## YBrCl4 [P21], species: Cl2, start: crystal
r2SCAN+rVV10 results
remark: the crystal is unstable
ΔE for Cl2 release: 0.43 eV per molecule